gas-phase reaction SiCl2(OH2) → SiCl2 + H2O by a collision-limit estimate on ωB97M-V//PBE0-D3(BJ) (remark: not checked against measurements) -> log10 of an upper bound on the high-pressure rate constant in s⁻¹ at 200 °C 11.6, log10 of an upper bound on the high-pressure rate constant in s⁻¹ at 300 °C 12.4, log10 of an upper bound on the high-pressure rate constant in s⁻¹ at 400 °C 13.0
amorphous multicomponent oxide with In, Ga and Zn cations in a mole ratio of 3:1:2, In atom (bonded to 5 O; 2.85 Å from the defect) at interstitial H (charge +1; as a hydroxyl; nearest metals Zn at 2.3 Å, Zn at 2.3 Å, Zn at 2.5 Å, In at 2.6 Å and In at 2.7 Å) by r²SCAN (remark: such values missed their lab check, which had only other elements; a learned potential made the glass) -> quadrupole coupling constant C_Q of ¹¹⁵In -152 MHz, quadrupole asymmetry parameter η 0.72
free-standing (112) slab of tetragonal (P42/nmc) HfO2 with 8 cation layers, hkl in the 3.6 × 3.6 × 5.2 Å cell setting, 1 NH3/36 Å² adsorbed on each face by r2SCAN+rVV10 (remark: not checked against measurements; it may have no barrier to the lower form; sensitive to the arrangement of H; only metastable) -> magnitude of the vacuum-level offset between the two faces 0.01 eV, change in ionization potential relative to the bare film (from the bulk VBM, averaged over both surfaces) 1.16 eV
dehydrated amorphous SiO2 with 1.4 free OH groups per nm² and strained, exposed Si atoms, reaction O-H* + AsH3 → O-AsH2* + H2, 10 Pa gas pressure, 1.45 nm² cell by transition-state theory on HSE06-D3(BJ)//r2SCAN+rVV10 (remark: r2SCAN+rVV10 missed its lab check on sticking probabilities; one patch of a glass that a learned potential made; the slab has a lower form; with estimated vibrations) -> common logarithm of the net per-site reaction rate in s⁻¹ at 150 °C, competition from other reactions ignored -24.9, common logarithm of the net per-site reaction rate in s⁻¹ at 250 °C, competition from other reactions ignored -19.9, common logarithm of the net per-site reaction rate in s⁻¹ at 350 °C, competition from other reactions ignored -16.4, common logarithm of the net per-site reaction rate in s⁻¹ at 450 °C, competition from other reactions ignored -13.9
alpha-Al2O3, point defect Os_Al, M_tot = 1 μ_B at q = 0, M_tot = 0 μ_B at q = -1 by r²SCAN (remark: such values missed their lab check) -> emission FWHM at 0 K for electron capture in charge state 0 0.67 eV, spectral width of the emission at T = 0 K (h⁺ capture, initial q = -1) 0.70 eV
ScSi (Cmcm), (010) surface, outer planes as cut: Sc/Sc/Si/Si at depths of 0.0/2.2/2.8/4.4 Å, axes: 4.0 × 9.9 × 3.7 Å by RPBE//rev-vdW-DF2 (remark: not checked against measurements) -> work function φ 2.69 eV
2H-MoSe2 (P63/mmc, No. 194), point defect Ga_Mo by HSE (remark: not checked against measurements) -> E(0/-) - E_VBM 0.53 eV, E_CBM - E(0/-) 0.89 eV, E(-/2-) - E_VBM 0.98 eV, E_CBM - E(-/2-) 0.44 eV
elementary step CH3Cl* → CH3* + Cl* on the Si-terminated (011) surface of PtSi (axes b < a < c) by RPBE//rev-vdW-DF2 -> transition-state energy referenced to the vapour-phase reactant 0.80 eV
the gas-phase ion-pair formation e⁻ + BH(OtBu) → B(OtBu)⁺ (as loosely held pieces) + H⁻ + e⁻ by ωB97M-V//ωB97X-D3(BJ) (remark: not checked against measurements) -> Eth (thermochemical, 0 K) 9.67 eV
SiF3CH3 adsorbate on the silicon-terminated (111) face of TiSi2 in the C54 structure by optB88-vdW//rev-vdW-DF2 (remark: the same calculation in rev-vdW-DF2 missed its lab check) -> adsorption energy E_ads (negative = bound) -0.36 eV, reaction energy of formation from gaseous CH4, SiH4, HF and H2 -4.38 eV
RuCp2 adsorbed on bare Cu2O(111), coverage 0.81 per nm², intact by r2SCAN+rVV10 (remark: not checked against measurements) -> adsorption energy (negative if bound) -1.19 eV
the gas-phase dissociative ionization e⁻ + BCl(NH3) → B(NH3) + Cl⁺ + 2 e⁻ by ωB97M-V//ωB97X-D3(BJ) (remark: not checked against measurements) -> Eth (thermochemical, 0 K) 17.99 eV
BrF4 + F channel of gas-phase BrF5 dissociation by CCSD(T)//ωB97X-D3(BJ) (remark: not checked against measurements) -> 0 K bond dissociation energy 2.52 eV
Al2O3 (amorphous) between the (0001) faces of two ruthenium electrodes, model's only Al atom bonded to three O and three Ru in the amorphous Al2O3 in a stack by PBEsol on r2SCAN geometries (remark: atoms' shifts narrowly missed their lab check; one small model of the interface; the stack has a lower, rebuilt form; the shift's zero is unsure by a few tenths of an eV; the frozen core made Al's shifts 12% off in test molecules) -> initial-state Al 2p binding-energy shift (relative to the mean line 3 to 5.5 Å from the metal in the amorphous Al2O3) -0.38 eV
SiH2I adsorbed on the silicon-terminated (112) face of tetragonal MoSi2 already covered with 19.4 molybdenum atoms per square nanometer, cell cross-section 1.24 nm^2 by rev-vdW-DF2 (remark: this method missed its lab check on clean surfaces; the surface itself rearranges; an adsorbed state may be short-lived) -> ΔEf (vs. SiH4(g), HI(g), H2(g)) -3.58 eV, change in E_ads with respect to the pristine surface (positive = less strongly bound) -1.86 eV
silicon (100) surface, 2×1 dimer reconstruction, with one hydrogen atom on each dimer atom, reaction Si-H* + HfCpCl3 → Si-HfCl3* + CpH (HfCpCl3 = trichloro(cyclopentadienyl)hafnium), simulation cell cross-section 1.18 nm² by r2SCAN+rVV10 (remark: the saddle may be that of another motion) -> dTS(H–C) of the bond formed in the reaction 1.18 Å, dTS(Hf–Si) of the bond formed in the reaction 2.89 Å, Si–H separation at the saddle point for the bond that breaks 2.60 Å, lower bound on the imaginary frequency of the transition state 22 cm^-1